Computed values

Within DFT (r2SCAN), monoclinic GaSr2GeN (P21/m, No. 11) (at 600 K) is found to have an ω at 50% κ_ph accumulation of 53 cm⁻¹ and an ω at 90% κ_ph accumulation of 105 cm⁻¹. Within DFT (r2SCAN), triclinic Sn4Sr4O11 (P1, No. 1) (remark: signs depend on the cell's orientation) is found to have a second-order nonlinear coefficient d12 of 60.3 pm/V, a second-order nonlinear coefficient d16 of -37.5 pm/V, a second-order nonlinear coefficient d22 of 30.4 pm/V, a second-order nonlinear coefficient d11 of -9.60 pm/V, a second-order nonlinear coefficient d33 of -9.60 pm/V and a second-order nonlinear coefficient d31 of -5.21 pm/V. hexagonal NaPO3NH3 (P63, No. 173) (at 300 K) was studied in DFT (r2SCAN), where its ω at 50% κ_ph accumulation equals 85 cm⁻¹ and its ω at 90% κ_ph accumulation equals 160 cm⁻¹. Within PBEsol on HSE06 bands + spin-orbit coupling, electrons in the conduction band of cubic ordered Ga0.875Al0.125P (F-43m, No. 216) is found to have an all-valley density-of-states mass m_DOS at room temperature of 1.4 m_0, an effective density of states (300 K) of 4.2 ×10¹⁹ per cm³, a calculated Seebeck coefficient S at room temperature and 1 × 10¹⁸ cm⁻³ of -470 uV/K, a modeled maximum power factor at room temperature of 40 μW/(cm K²), a high-frequency dielectric constant of 9.10 and a total dielectric constant (electronic + ionic) of 11.1. Within DFT (r2SCAN), α-quartz-type GaAsO4 (P3121) (at 300 K) is found to have a phononic part of the thermal conductivity for heat flow along the crystallographic a axis of 3.2 W/m-K, a κ_ph ∥ b of 3.2 W/m-K and a lattice thermal conductivity κ_l in the c direction of 5.7 W/m-K. Within r2SCAN+rVV10, orthorhombic Al2Se3 (Imm2, No. 44) (at 300 K) is found to have a median free path of the heat carriers of 50 nm, a κ-weighted median phonon speed of 2.2 km s⁻¹ and a median phonon lifetime (heat-carrying modes) of 22 ps. Within hybrid DFT (HSE06), monoclinic C12H6KN4O2S (P21/m, No. 11) is found to have a high-frequency dielectric constant of 3.11, a refractive index (RI) of 1.76, an optical birefringence of 0.397, an electronic zero-frequency reflectivity R(0) of 0.076 and an electronic polarizability volume of 28.0 Å³ per formula unit. Within DFT (r2SCAN), triclinic Na4SiO4 (P-1, No. 2) (at 600 K) is found to have a phonon frequency at 50% of cumulative κ_lat (grain size 100 nm) of 76 cm⁻¹ and a phonon frequency at 90% of cumulative κ_lat (grain size 100 nm) of 257 cm⁻¹. Within DFT (r2SCAN), monoclinic IrSiS (P21/c, No. 14) (at 300 K) is found to have an ω at 50% κ_ph accumulation of 72 cm⁻¹ and an ω at 90% κ_ph accumulation of 112 cm⁻¹. Within DFT (r2SCAN), tetragonal ordered Sn0.5Ge0.5O2 (I41md, No. 109) (remark: signs depend on the cell's orientation) is found to have a r33^ion of 0.16 pm/V, a r13^ion of 0.20 pm/V and a r51^ion of 0.04 pm/V. triclinic Mo2V4O13 (P1, No. 1) was studied in r2SCAN+U, where its ΔE_hull equals 101 meV/atom and its crystal density equals 4.25 g cm⁻³. Within DFT (r2SCAN), orthorhombic BeSeO3·H2O (P212121, No. 19) is found to have a frequency ω of the strongest infrared-active mode of 3362 cm⁻¹, an infrared intensity I_IR of the strongest IR-active phonon of 1427 km/mol, a total IR intensity of 8139 km/mol and a highest polar LO phonon frequency of 3409 cm⁻¹. cubic RuSr2H6 (Fm-3m, No. 225) was studied in DFT (r2SCAN), where its single-axis rms displacement u_rms (Sr, 298 K) equals 0.090 Å, its single-axis rms displacement u_rms (Ru, 298 K) equals 0.075 Å and its single-axis rms displacement u_rms (H, 298 K) equals 0.156 Å. Within DFT (r2SCAN), K2GeF6 (P63mc) is found to have a maximum Pockels coefficient r_max of 0.26 pm/V, a maximum n³r of 0.74 pm/V and a maximum electro-optic figure of merit n³r/ε (ε along the field) of 0.12 pm/V. hilgardite-type Sr2B5O9Cl was studied in DFT (r2SCAN), where its formation enthalpy equals -2.9 eV atom⁻¹. Within r2SCAN + spin-orbit coupling, electrons in the conduction band of monoclinic AsP3 (Cm, No. 8) (remark: The undoped crystal's own electrons and holes change the coefficient by 10 μV/K or more up to 10¹⁸ per cm³ at 300 K, up to 10²⁰ at 600 K and up to 10²⁰ at 900 K, and the second set's often at heavier doping and lower temperature too. Those values hang on the gap, and on giving electrons and holes the same relaxation time. r2SCAN usually makes a gap too narrow. HSE06 gives these bands a gap of 0.55 eV) is found to have a Seebeck coefficient α for a doping density of 1e+18/cm³ at room temperature of -262 uV/K, a Seebeck coefficient α for a doping density of 1e+19/cm³ at room temperature of -299 uV/K, a Seebeck coefficient α for a doping density of 1e+20/cm³ at room temperature of -141 uV/K and a Seebeck coefficient α for a doping density of 1e+21/cm³ at room temperature of -43 uV/K.